[GGA-PBE] MnFePtGa (space group F-43m): volume = 13.4 Å³/atom